DFT results

harmonic transition-state theory on RPBE//rev-vdW-DF2 predicts that MoBr2* + H* -> MoBr* + HBr* on Mo/Si-terminated tetragonal MoSi2 (110) (remark: no saddle, and the path may rise further) has a log10 of the forward rate constant in s⁻¹ (200 °C, per site at unit coverages) of -6.6, a log10 of the forward rate constant in s⁻¹ (300 °C, per site at unit coverages) of -3.2, a log10 of the forward rate constant in s⁻¹ (400 °C, per site at unit coverages) of -0.7 and a log10 of the backward rate constant in s⁻¹ (300 °C, per site at unit coverages) of 9.9.
harmonic transition-state theory on rev-vdW-DF2 predicts that the reaction Al(C2H5)F2* → Al(C2H5)F* + F* on Al/Ru-terminated RuAl(110) (remark: this method missed its lab check on barriers) has a log10 of the forward rate constant in s⁻¹ (200 °C) of 7.9, a log10 of the forward rate constant in s⁻¹ (300 °C) of 8.8, a log10 of the forward rate constant in s⁻¹ (400 °C) of 9.5, a log10 of the backward rate constant in s⁻¹ (300 °C, per site at unit coverages) of 12.6 and a log10 of the reaction probability per collision from the gas (300 °C) of 0.0.
harmonic transition-state theory on RPBE//rev-vdW-DF2 gives the C–H activation step 1,3-CHD(ad) → c-CH2CHCHCHCHCH(ad) + H(ad) on rhodium (100) (chd: 1,3-cyclohexadiene) a log10 of the forward rate constant in s⁻¹ (200 °C) of 10.9, a log10 of the forward rate constant in s⁻¹ (300 °C) of 11.3, a log10 of the forward rate constant in s⁻¹ (400 °C) of 11.6, a log10 of the backward rate constant in s⁻¹ (300 °C, per site at unit coverages) of 5.8 and a log10 of the reaction probability per collision from the gas (300 °C) of 0.0.
harmonic transition-state theory on rev-vdW-DF2 gives the reaction Pt(Cp)* + H* → Pt* + CpH* on Pt(111) (remark: this method missed its lab check on barriers; the saddle is only one stage's, and another may be higher; DFT didn't follow the whole path) a log10 of the forward rate constant in s⁻¹ (200 °C, per site at unit coverages) of 0.6, a log10 of the forward rate constant in s⁻¹ (300 °C, per site at unit coverages) of 2.8, a log10 of the forward rate constant in s⁻¹ (400 °C, per site at unit coverages) of 4.3 and a log10 of the backward rate constant in s⁻¹ (300 °C, per site at unit coverages) of 7.5.
harmonic transition-state theory on RPBE//rev-vdW-DF2 predicts that the reaction Ir(cod)(Cp)* → Ir(cod)* + (Cp)* on Ir(111) precovered with 5.6 CO per nm² (1.61 nm² cell, cod: 1,5-cyclooctadiene) (remark: the path may rise further; only an estimate, as no saddle converged; may be too fast, as any rise to the separated fragments isn't counted; the reactant is unbound in this method, so this means little) has a log10 of the forward rate constant in s⁻¹ (200 °C) of 4.9, a log10 of the forward rate constant in s⁻¹ (300 °C) of 6.1 and a log10 of the forward rate constant in s⁻¹ (400 °C) of 6.9.
harmonic transition-state theory on r2SCAN+rVV10//rev-vdW-DF2 predicts that the reaction Hf(N(CH3)2)Cp(NH)* → Hf(N(CH3)2)CpN* + H* on Hf/N-terminated HfN(100) (remark: the same calculation in rev-vdW-DF2 missed its lab check on barriers; the barrier may be too low, as DFT didn't follow the whole path) has a log10 of the forward rate constant in s⁻¹ (200 °C) of -2.1, a log10 of the forward rate constant in s⁻¹ (300 °C) of 0.5, a log10 of the forward rate constant in s⁻¹ (400 °C) of 2.3 and a log10 of the backward rate constant in s⁻¹ (300 °C, per site at unit coverages) of 0.7.
harmonic transition-state theory on rev-vdW-DF2 gives scission of CHCHC* into CHC* and CH* on Al-terminated ZrAl3 (110) in the D0₂₃ (ZrAl3-type) structure (remark: this method missed its lab check on barriers) a log10 of the forward rate constant in s⁻¹ (200 °C) of -0.5, a log10 of the forward rate constant in s⁻¹ (300 °C) of 1.9, a log10 of the forward rate constant in s⁻¹ (400 °C) of 3.6 and a log10 of the backward rate constant in s⁻¹ (300 °C, per site at unit coverages) of 5.4.
harmonic transition-state theory on rev-vdW-DF2 gives adsorbed MoI4 reacting with adsorbed Si to give adsorbed MoI3 plus adsorbed SiI on the Si-terminated (110) surface of Mo3Si precovered with 8.9 Si per nm² (simulation cell of 1.35 nm² in the surface plane) (remark: this method missed its lab check on clean surfaces' barriers; may be too fast, as any rise to the separated fragments isn't counted) a log10 of the forward rate constant in s⁻¹ (200 °C, per site at unit coverages) of 7.3, a log10 of the forward rate constant in s⁻¹ (300 °C, per site at unit coverages) of 8.2 and a log10 of the forward rate constant in s⁻¹ (400 °C, per site at unit coverages) of 8.9.
harmonic transition-state theory on RPBE//rev-vdW-DF2 predicts that the reaction Mo(CH2CHCH2)Cp(CO)2* → Mo(CH2CHCH2)(CO)2* + (Cp)* on Mo(321) precovered with 1.8 CH2CHCH2 per nm² (1.67 nm² cell) (remark: the layer rearranges into a higher form than its reference, and a lower one may exist; an adsorbate's ring lies on the surface, and has nearly left its metal; the search may have missed a lower arrangement of the layer; may be too fast, as any rise to the separated fragments isn't counted) has a log10 of the forward rate constant in s⁻¹ (200 °C) of 6.0, a log10 of the forward rate constant in s⁻¹ (300 °C) of 7.3 and a log10 of the forward rate constant in s⁻¹ (400 °C) of 8.2.
harmonic transition-state theory on optB88-vdW//rev-vdW-DF2 gives the reaction NiCl2* + H* → NiCl* + HCl* on Al-terminated NiAl(100) (remark: the same calculation in rev-vdW-DF2 missed its lab check on barriers; freeing the products takes more than this barrier; only an estimate, as no saddle converged; a reactant or product has no intact minimum) a log10 of the forward rate constant in s⁻¹ (200 °C, per site at unit coverages) of -9.5, a log10 of the forward rate constant in s⁻¹ (300 °C, per site at unit coverages) of -5.4 and a log10 of the forward rate constant in s⁻¹ (400 °C, per site at unit coverages) of -2.5.
harmonic transition-state theory on optB88-vdW//rev-vdW-DF2 predicts that the reaction Cu(cod)* → Cu(cyclo[CCH2CH2CHCHCH2CH2CH])* + H* on Al/Cu-terminated θ-CuAl2(101) (cod: 1,5-cyclooctadiene) (remark: the same calculation in rev-vdW-DF2 missed its lab check on barriers) has a log10 of the forward rate constant in s⁻¹ (200 °C) of 1.5, a log10 of the forward rate constant in s⁻¹ (300 °C) of 3.4, a log10 of the forward rate constant in s⁻¹ (400 °C) of 4.8 and a log10 of the backward rate constant in s⁻¹ (300 °C, per site at unit coverages) of 3.5.
harmonic transition-state theory on optB88-vdW//rev-vdW-DF2 predicts that the reaction SiH3Cl* → SiH3* + Cl* on Si-terminated NiSi2(111) precovered with 15.6 Si per nm² (1.15 nm² cell) (remark: the same calculation in rev-vdW-DF2 missed its lab check on clean surfaces' barriers) has a log10 of the forward rate constant in s⁻¹ (200 °C) of 4.3, a log10 of the forward rate constant in s⁻¹ (300 °C) of 5.7, a log10 of the forward rate constant in s⁻¹ (400 °C) of 6.6 and a log10 of the reaction probability per collision from the gas (300 °C) of -6.4.
harmonic transition-state theory on optB88-vdW//rev-vdW-DF2 gives Ti(CH3)Cl(ads) → TiCl(ads) + CH3(ads) on mixed-terminated (Si/Ti) Ti5Si3(0001) (remark: the same calculation in rev-vdW-DF2 missed its lab check on barriers; the program warned about an electronic state) a log10 of the forward rate constant in s⁻¹ (200 °C) of 6.5, a log10 of the forward rate constant in s⁻¹ (300 °C) of 7.5, a log10 of the forward rate constant in s⁻¹ (400 °C) of 8.3 and a log10 of the backward rate constant in s⁻¹ (300 °C, per site at unit coverages) of 3.6.
harmonic transition-state theory on RPBE//rev-vdW-DF2 predicts that the reaction Ni(cyclo[CCHCHCHCH])(NO)* → Ni(NO)* + cyclo[CCHCHCHCH]* on Ni/Si-terminated NiSi(010) (axes b < a < c) (remark: an adsorbate's ring lies on the surface, and has nearly left its metal) has a log10 of the forward rate constant in s⁻¹ (200 °C) of 11.8, a log10 of the forward rate constant in s⁻¹ (300 °C) of 12.0 and a log10 of the forward rate constant in s⁻¹ (400 °C) of 12.0.
harmonic transition-state theory on rev-vdW-DF2 gives the splitting of surface-bound SiBr3CH3 into surface-bound SiBr3 and CH3 on the Si-terminated (210) face of HfSi (b shortest, a longest) (remark: this method missed its lab check on barriers; the path may rise further; only an estimate, as no saddle converged; further bonds break past the saddle) a log10 of the forward rate constant in s⁻¹ (200 °C) of 11.0, a log10 of the forward rate constant in s⁻¹ (300 °C) of 11.2, a log10 of the forward rate constant in s⁻¹ (400 °C) of 11.4, a log10 of the backward rate constant in s⁻¹ (300 °C, per site at unit coverages) of 3.4 and a log10 of the reaction probability per collision from the gas (300 °C) of 0.0.
harmonic transition-state theory on optB88-vdW//rev-vdW-DF2 predicts that the reaction Ru(C2H5)Cp(CO)2* → Ru(C2H4)Cp(CO)2* + H* on Ru(10-15) precovered with 8.9 O per nm² (1.69 nm² cell) (remark: the same calculation in rev-vdW-DF2 missed its lab check on clean surfaces' barriers; the layer rearranges into a higher form than its reference, and a lower one may exist; the layer has a lower arrangement that the search missed; the search may have missed a lower arrangement of the layer; may be too fast, as any rise to the separated fragments isn't counted; further bonds break past the saddle) has a log10 of the forward rate constant in s⁻¹ (200 °C) of -2.5, a log10 of the forward rate constant in s⁻¹ (300 °C) of 0.1 and a log10 of the forward rate constant in s⁻¹ (400 °C) of 2.0.
harmonic transition-state theory on RPBE//rev-vdW-DF2 predicts that the reaction AlCpI* → Al(Cp)* + I* on Al/Rh-terminated RhAl(110) (remark: an adsorbate's ring lies on the surface, and has nearly left its metal; the barrier may be far too high, as the path may not begin at the reactant's lowest pose) has a log10 of the forward rate constant in s⁻¹ (200 °C) of 11.7, a log10 of the forward rate constant in s⁻¹ (300 °C) of 12.1 and a log10 of the forward rate constant in s⁻¹ (400 °C) of 12.4.
harmonic transition-state theory on RPBE//rev-vdW-DF2 gives the reaction NiCpN* → Ni(Cp)* + N* on Al-terminated Ni2Al3(10-11) a log10 of the forward rate constant in s⁻¹ (200 °C) of 9.3, a log10 of the forward rate constant in s⁻¹ (300 °C) of 10.0, a log10 of the forward rate constant in s⁻¹ (400 °C) of 10.4 and a log10 of the backward rate constant in s⁻¹ (300 °C, per site at unit coverages) of -6.5.
harmonic transition-state theory on optB88-vdW//rev-vdW-DF2 predicts that SiClI2* → SiClI* + I* on C49 TiSi2(021) (Si-terminated, a < c < b setting) (remark: the same calculation in rev-vdW-DF2 missed its lab check on barriers; the surface itself rearranges; an adsorbate has partly split; further bonds break past the saddle) has a log10 of the forward rate constant in s⁻¹ (200 °C) of 11.6, a log10 of the forward rate constant in s⁻¹ (300 °C) of 11.7 and a log10 of the forward rate constant in s⁻¹ (400 °C) of 11.8.
harmonic transition-state theory on optB88-vdW//rev-vdW-DF2 gives the reaction HF* → F* + H* on Ru/Si-terminated CsCl-type RuSi(110) precovered with 10.3 F per nm² (0.97 nm² cell) (remark: the same calculation in rev-vdW-DF2 missed its lab check on clean surfaces' barriers; the surface itself rearranges; the layer rearranges into a lower form than its reference; the layer has a lower arrangement that the search missed; the barrier may be too high, as the path starts above the reactants' lowest state; counts from the reactant's rearranged layer; the top may be too high, as its layer is in a higher form than the reactant's; the search may have missed a lower arrangement of the layer; may include a further rebuilding of the surface; the layer is metastable; a lower path, on which other bonds change too, may exist) a log10 of the forward rate constant in s⁻¹ (200 °C) of -3.0, a log10 of the forward rate constant in s⁻¹ (300 °C) of -0.3 and a log10 of the forward rate constant in s⁻¹ (400 °C) of 1.7.
harmonic transition-state theory on RPBE//rev-vdW-DF2 predicts that the reaction Al(C2H5)(Cp)* → Al(C2H5)* + (Cp)* on Al/Ir-terminated IrAl(110) (remark: an adsorbate's ring lies on the surface, and has nearly left its metal; the barrier may be too low, as DFT didn't follow the whole path) has a log10 of the forward rate constant in s⁻¹ (200 °C) of 1.5, a log10 of the forward rate constant in s⁻¹ (300 °C) of 3.6 and a log10 of the forward rate constant in s⁻¹ (400 °C) of 5.1.
harmonic transition-state theory on rev-vdW-DF2 predicts that ZrBr4* + SiCl3* → ZrBr3* + SiBrCl3* on Si-terminated ZrSi2(021), indexed in the c < a < b setting (remark: this method missed its lab check on barriers; close to its periodic image, so may depend on the cell's size; only an estimate, as no saddle converged; further bonds break past the saddle) has a log10 of the forward rate constant in s⁻¹ (200 °C, per site at unit coverages) of -1.6, a log10 of the forward rate constant in s⁻¹ (300 °C, per site at unit coverages) of 0.9, a log10 of the forward rate constant in s⁻¹ (400 °C, per site at unit coverages) of 2.6 and a log10 of the backward rate constant in s⁻¹ (300 °C, per site at unit coverages) of 9.1.
harmonic transition-state theory on rev-vdW-DF2 predicts that the reaction H2* → 2 H* on Si-terminated MnP-type RhSi(011) (axes b < a < c) precovered with 15.2 H per nm² (simulation cell of 1.58 nm² in the surface plane) (remark: this method missed its lab check on clean surfaces' barriers) has a log10 of the forward rate constant in s⁻¹ (200 °C) of 7.3, a log10 of the forward rate constant in s⁻¹ (300 °C) of 7.7, a log10 of the forward rate constant in s⁻¹ (400 °C) of 8.1 and a log10 of the backward rate constant in s⁻¹ (300 °C, per site at unit coverages) of 12.5.
harmonic transition-state theory on RPBE//rev-vdW-DF2 predicts that CH3CH(C)NCHCNC(CH)CH2(ads) → CH3CH(C)NCHCNCCH2(ads) + CH(ads) on Ni(111) has a log10 of the forward rate constant in s⁻¹ (200 °C) of 8.5, a log10 of the forward rate constant in s⁻¹ (300 °C) of 9.3, a log10 of the forward rate constant in s⁻¹ (400 °C) of 9.8 and a log10 of the backward rate constant in s⁻¹ (300 °C, per site at unit coverages) of 9.7.